Computed values

alpha-silicon nitride, arsenic-on-silicon substitution, 6c Wyckoff site, 4 N neighbors, mean distance 1.74 Å | DFT-r2SCAN | d_NN(As–N) at q = -1 1.89 Å | off-center displacement of As (charge state -1) 1.46 Å | d_NN(As–N) at q = -3 1.91 Å | off-center displacement of As (charge state -3) 1.71 Å
h-boron nitride (P6₃/mmc), arsenic-on-boron substitution | DFT-HSE06 | d_NN(As–N) at q = -2 1.87 Å | off-center displacement of As (charge state -2) 1.08 Å